Simulation summary

Zn2Cd4SeTe5 [P3m1] / DFT-r2SCAN / calculated bandgap energy: 1.0 eV
ordered Ge0.5Si0.5C [P-6m2], at 1.5 GPa / r2SCAN+D3(BJ) / lattice constant a: 3.140 Å / length of lattice vector c: 6.701 Å / D_calc: 3.619 g/cc / ⟨dNN⟩: 1.813 Å / min. C–1NN distance: 1.813 Å / longest C bond length in the first coordination shell: 1.813 Å